Simulation summary

| Compound | System | Functional | Remark | Thermochemical threshold at 0 K [eV] |
|---|---|---|---|---|
| reaction CoF(NH₂)(g) + e⁻ → CoF⁺(g) + NH₂(g) + 2e⁻ | - | CCSD(T)//ωB97X-D3(BJ) | not checked against measurements | 12.27 |
| F⁻ formation from gas-phase CrF by electron attachment with loss of atomic Cr | - | B2GP-PLYP-D3(BJ)//ωB97X-D3(BJ) | not checked against measurements | 1.48 |
| gas-phase dissociative ionization e⁻ + nBuSH → CH3CH2CH2CH2S + H⁺ + 2 e⁻ | parent molecule: 1-butanethiol | ωB97M-V//ωB97X-D3(BJ) | not checked against measurements | 17.12 |
| loss of F⁻ from TiH₂F on gas-phase electron attachment to leave neutral TiH₂ | - | r2SCAN-D4//ωB97X-D3(BJ) | not checked against measurements | 3.09 |
| the gas-phase dissociative ionization e⁻ + SnH3(OSiMe3) → SnH2(OSiMe3)⁺ (rearranged) + H + 2 e⁻ | - | PBE0-D3(BJ)//ωB97X-D3(BJ) | not checked against measurements | 9.44 |
| gas-phase ion-pair formation e⁻ + HfCl3(OPh) → HfCl3⁺ + OPh⁻ + e⁻ | - | PBE0-D3(BJ)//ωB97X-D3(BJ) | not checked against measurements | 10.07 |
| reaction HfCl₂(OH)(g) + e⁻ → HfCl₂(g) + OH⁻(g) | - | ωB97M-V//ωB97X-D3(BJ) | not checked against measurements | 3.84 |
| gas-phase dissociative electron attachment e⁻ + MePO3H2 → PO(OH)2 + CH3⁻ | parent molecule: methylphosphonic acid | B2GP-PLYP-D3(BJ)//ωB97X-D3(BJ) | not checked against measurements | 3.93 |
| gas-phase dissociative electron attachment e⁻ + AlH3(SMe2) → AlH3⁻ + Me2S | - | PBE0-D3(BJ)//ωB97X-D3(BJ) | not checked against measurements | 0.48 |
| gas-phase DEA channel Mo(CO)₄(PH₃) + e⁻ → Mo(CO)₃(PH₃)⁻ + CO | - | PBE0-D3(BJ)//ωB97X-D3(BJ) | not checked against measurements | 0.51 |
| gas-phase dissociative electron attachment e⁻ + MoCp2(OH) → MoCp(OH) + Cp⁻ | - | PBE0-D3(BJ)//ωB97X-D3(BJ) | not checked against measurements | 1.37 |
| gas-phase dissociative electron attachment e⁻ + Nb(NtBu)(NEt2) → Nb(NEt2) + NtBu⁻ | - | r2SCAN-D4//ωB97X-D3(BJ) | not checked against measurements; a ground state's spin is unsure | 4.66 |
| the gas-phase dissociative electron attachment e⁻ + SiOCl2 → SiOCl⁻ + Cl | - | B2GP-PLYP-D3(BJ)//ωB97X-D3(BJ) | not checked against measurements | 1.17 |
| gas-phase ion-pair formation e⁻ + BCl3(NHMe2) → BCl2(NHMe2)⁺ + Cl⁻ + e⁻ | - | r2SCAN-D4//ωB97X-D3(BJ) | not checked against measurements | 6.59 |
| the gas-phase dissociative ionization e⁻ + Co(PF3)3 → Co(PF3)2 + PF3⁺ + 2 e⁻ | - | ωB97M-V//ωB97X-D3(BJ) | not checked against measurements; the double hybrid and the other functionals disagree | 12.83 |
| the gas-phase dissociative ionization e⁻ + BMe2(NEtMe) → BMe2 + NEtMe⁺ (rearranged) + 2 e⁻ | - | B2GP-PLYP-D3(BJ)//ωB97X-D3(BJ) | not checked against measurements | 10.38 |
| the gas-phase dissociative electron attachment e⁻ + TeHCl → TeCl⁻ + H | - | CCSD(T)//ωB97X-D3(BJ) | not checked against measurements | 0.25 |
| gas-phase dissociative ionization e⁻ + ZrCl4(SMe2) → ZrCl4 + Me2S⁺ + 2 e⁻ | - | PBE0-D3(BJ)//ωB97X-D3(BJ) | not checked against measurements | 9.24 |
| gas-phase ion-pair formation e⁻ + AlMe2(acac) → AlMe2⁺ + acac⁻ + e⁻ | acac: acetylacetonato | r2SCAN-D4//ωB97X-D3(BJ) | not checked against measurements | 9.34 |
| gas-phase ion-pair formation e⁻ + SiMe2(NH2)2 → SiMe2(NH2)⁺ + NH2⁻ + e⁻ | - | CCSD(T)//ωB97X-D3(BJ) | not checked against measurements | 9.68 |
| gas-phase dissociative ionization e⁻ + RuCpMe(CO)2 → RuCpMe(CO) + CO⁺ + 2 e⁻ | - | B2GP-PLYP-D3(BJ)//ωB97X-D3(BJ) | not checked against measurements | 16.36 |
| the gas-phase dissociative ionization e⁻ + EtCOMe → CH3CH2C(O)CH2⁺ (rearranged) + H + 2 e⁻ | parent molecule: 2-butanone | ωB97M-V//ωB97X-D3(BJ) | - | 10.68 |
| gas-phase dissociative ionization e⁻ + Mo(O)MeCl → MoOCl + CH3⁺ + 2 e⁻ | - | B2GP-PLYP-D3(BJ)//ωB97X-D3(BJ) | not checked against measurements | 12.57 |
| EI fragmentation of gaseous B(SH) to B⁺ (B(SH) + e⁻ → B⁺ + SH + 2e⁻) | - | r2SCAN-D4//ωB97X-D3(BJ) | not checked against measurements | 12.83 |